Calculated properties

1. Bi4O4TeS [Cmmm]: OFR2 (remark: doubtful: the cell and its end members may not have kept one structure) energy of mixing from Bi2O2Te and Bi2O2S in the I4/mmm structure 19.74 meV/atom